| crystal | space group | functional | energy difference ΔE with respect to the R-3m phase [meV atom⁻¹] |
|---|---|---|---|
| simple cubic bismuth | Pm-3m | PET-OMat-S (machine-learned potential) | 53.10 |